formula, space group, case, functional, surface energy [J/m²]
beta-RuP4, P-1, "(001) surface, 18.8 Å film", PET-MAD-S 1.6 (machine-learned potential), 1.48